DFT results

DFT-r2SCAN gives interstitial B atom in a symmetric Ru(0001)/amorphous HfO2/Ru(0001) structure (at interface 1, 1.5 Å away from the last atomic plane of the electrode, 10.5×10¹³ cm⁻²) (remark: one site in one model; only its sign was checked against measurements) a shift of the electron barrier (positive if the effective work function rises) of -0.17 eV.
DFT-r2SCAN predicts that Si-substituted Al site in an a-Al2O3 stack with TaN(001) electrodes on both sides and 4.8 more O per square nanometre (2.9 Å from the outermost electrode plane at interface 1, site bonded to 4 O, 8.0×10¹³ cm⁻²) (remark: one site in one model; includes a wider rearrangement of the stack; only its sign was checked against measurements) has a shift of the electron barrier (positive if the effective work function rises) of -0.33 eV.
DFT-HSE06 gives O on N's site in a stack of amorphous Al2O3 between TiN(001) electrodes with 5.2 more O per nm² (4.3 Å deep in the electrode from interface 1, site with 6 Ti nearest neighbours, areal density 8.6×10¹³ cm⁻²) (remark: one site in one model; only its sign was checked against measurements) a shift of the electron barrier (positive if the effective work function rises) of -0.05 eV.
LAK gives a Ti vacancy in a stack of amorphous HfO2 between Ti3AlC(001) electrodes (in the terminating plane of the electrode at interface 1, site with 4 Al, 1 C and 1 O bonded neighbors, sheet density 7.2×10¹³ cm⁻²) (remark: one site in one model; includes a wider rearrangement of the stack; only its sign was checked against measurements) a shift of the electron barrier (positive if the effective work function rises) of 0.15 eV.
DFT-r2SCAN predicts that Al_N in a stack of (010)-oriented m-HfO2 between (001)-oriented TiN electrodes (2.4 Å from the outermost electrode plane at interface 1, site bonded to 5 Ti, 9.4×10¹³ cm⁻²) (remark: one site in one model; the defect moves or rebonds away from this site; only its sign was checked against measurements) has a shift of the electron barrier (positive if the effective work function rises) of 0.14 eV.
DFT-r2SCAN predicts that N substituting for O in an orthorhombic Hf0.5Zr0.5O2 stack between TiN(111) electrodes with 5.6 nm⁻² excess O (site coordinated to 2 Hf and 3 Ti, 1.5 Å from the electrode's surface plane at interface 1, 6.3×10¹³ cm⁻²) (remark: one site in one model; the oxide holds a little charge at the Fermi level; only its sign was checked against measurements) has a shift of the electron barrier (positive if the effective work function rises) of 0.08 eV.
DFT-r2SCAN gives interstitial N in the stack Mo(110)/amorphous Al2O3/Mo(110), with 6.2 additional O/nm² (at interface 1, 1.3 Å away from the last atomic plane of the electrode, 8.9×10¹³ cm⁻²) (remark: one site in one model; the defect moves or rebonds away from this site; only its sign was checked against measurements) a shift of the electron barrier (positive if the effective work function rises) of 0.36 eV.
DFT-PBEsol predicts that the Ti_Hf defect in a Mo(110)/monoclinic HfO2(010)/Mo(110) capacitor (O excess of 5.6 nm⁻²) (interface #1, 3.2 Å from the electrode's outermost atomic layer, in the monoclinic phase of HfO2, CN = 7 (O), 9.4×10¹³/cm²) (remark: one site in one model; only its sign was checked against measurements) has a shift of the electron barrier (positive if the effective work function rises) of 0.07 eV.
DFT-HSE06 gives O-substituted N site in an a-HfO2 layer stack contacted by TaN(001) electrodes (outermost electrode layer at interface 1, site coordinated by 1 Hf + 5 Ta, 8.0×10¹³ cm⁻²) (remark: one site in one model; only its sign was checked against measurements) a shift of the electron barrier (positive if the effective work function rises) of -0.08 eV.
LAK predicts that substitutional F_O in the a-SiO2-based stack between Mo(110) electrodes, O excess 1.8 nm⁻² (3.2 Å from the electrode's outer plane at interface 1, in the amorphous SiO2, at a site bonded to 2 Mo + 1 Si, 8.9×10¹³ per cm²) (remark: one site in one model; the defect moves or rebonds away from this site; includes another atom's leaving its site; includes a wider rearrangement of the stack; only its sign was checked against measurements) has a shift of the electron barrier (positive if the effective work function rises) of 0.33 eV.
DFT-r2SCAN gives Al-for-N substitution in a monoclinic ZrO2(010) stack with TiN(001) electrodes on both sides and 5.5 extra O per nm² (2.0 Å from the outermost electrode plane at interface 1, site bonded to 5 Ti, 9.2×10¹³ cm⁻²) (remark: one site in one model; the defect moves or rebonds away from this site; includes another atom's leaving its site; only its sign was checked against measurements) a shift of the electron barrier (positive if the effective work function rises) of -0.37 eV.
DFT-HSE06 gives substitutional N on the O site in the W(001)/orthorhombic Hf0.5Zr0.5O2/W(001) stack (site coordinated to 2 Hf and 1 W, 1.9 Å from the electrode's surface plane at interface 1, 7.5×10¹³ cm⁻²) (remark: one site in one model; only its sign was checked against measurements) a shift of the electron barrier (positive if the effective work function rises) of 0.07 eV.
LAK gives O vacancy in amorphous SiO2 stack with TiN(001) electrodes and 1.7 extra O per nm² (in a-SiO2, 3.9 Å from the outermost atomic plane of the electrode at interface 1, coordinated by 2 Si, 8.6×10¹³ cm⁻²) (remark: one site in one model; only its sign was checked against measurements) a shift of the electron barrier (positive if the effective work function rises) of -0.04 eV.
DFT-r2SCAN predicts that interstitial O atom in a symmetric Pt(111)/amorphous Al2O3/Pt(111) structure (at interface 2, 1.5 Å away from the last atomic plane of the electrode, 9.9×10¹³ cm⁻²) (remark: one site in one model; includes a wider rearrangement of the stack; only its sign was checked against measurements) has a shift of the electron barrier (positive if the effective work function rises) of 0.04 eV.
DFT-r2SCAN gives an O vacancy in a stack of amorphous HfO2 sandwiched between W(110) electrodes, with an excess of 6.2 O per nm² (site coordinated to 1 Hf and 2 W, 1.5 Å from the electrode's surface plane at interface 1, 8.8×10¹³ cm⁻²) (remark: one site in one model; only its sign was checked against measurements) a shift of the electron barrier (positive if the effective work function rises) of -0.02 eV.
LAK predicts that interstitial H in the stack Ru(0001)/amorphous SiO2/Ru(0001), with 1.1 additional O/nm² (within the electrode, d = 3.2 Å from interface 2, 10.5×10¹³ cm^-2) (remark: one site in one model; only its sign was checked against measurements) has a shift of the electron barrier (positive if the effective work function rises) of 0.00 eV.
DFT-r2SCAN gives substitutional F at the O site in an amorphous Ta2O5 stack between TiN(001) electrodes with 5.2 extra O/nm² (site coordinated to 1 Ta and 1 Ti, 2.0 Å from the electrode's surface plane at interface 1, 8.6×10¹³ cm⁻²) (remark: one site in one model; only its sign was checked against measurements) a shift of the electron barrier (positive if the effective work function rises) of -0.07 eV.
LAK predicts that oxygen vacancy defect in an amorphous SiO2 capacitor with top and bottom Pt(111) electrodes (site coordinated to 2 Pt and 1 Si, 1.7 Å from the electrode's surface plane at interface 2, 9.9×10¹³ cm⁻²) (remark: one site in one model; includes a wider rearrangement of the stack; another form of the defect shifts it differently; run without spin; only its sign was checked against measurements) has a shift of the electron barrier (positive if the effective work function rises) of -0.20 eV.